Simulation summary

Compound, Theory, Mo height above the topmost atoms of the clean surface [Å], Mo offset from the lattice site [Å], r(Mo–nearest Ni) [Å], r(Mo–nearest Al) [Å], AIM atomic charge q_Mo [e], max. host atom displacement [Å]
Mo in place of one Al atom in the top plane of the Al-terminated NiAl(100) surface, rev-vdW-DF2, 0.22, 0.22, 2.63, 2.74, -0.16, 0.17